(11-20)-oriented rhombohedral Al1 In1 O3 surface (R3c, #161), 7.7-Å-thick slab by HSE06@PBE -> calculated band gap 3.3 eV
CdBeSeTe (P3m1) by PBE0@PBE -> calculated band gap 2.7 eV
rhombohedral C2 Hf1 Si1 (R3m, #160) by PBE0@PBE -> calculated band gap 2.7 eV
ordered Zr0.5Ti0.5Te0.5Se1.5, free-standing 2D crystal by LDA -> calculated band gap 0.0 eV
(11-20)-oriented hexagonal Cr1 Mo3 N4 surface (P-6m2, #187), 4.2-Å-thick slab by LDA (remark: doubtful) -> calculated band gap 0.0 eV
monoclinic O4 Sn1 Ti1 (P21/c, #14) by GW (G₀W₀@PBE) -> calculated band gap 3.2 eV
rhombohedral I2 La2 Te1 (R-3m, #166), free-standing 2D crystal, 2L by LDA (VWN) -> calculated band gap 0.0 eV
(110)-oriented chalcopyrite cadmium germanium diphosphide surface (I-42d, #122), 8.1-Å-thick slab by HSE06@PBE -> calculated band gap 1.5 eV; vs expt.: bulk CdGeP2 (I-42d): band gap = 1.8 eV (0 K)